Compound; Symmetry; Theory; Mean distance from Bi to its 8 nearest neighbours [Å]
In2BiLaO6; No. 31; DFT-r2SCAN; 2.615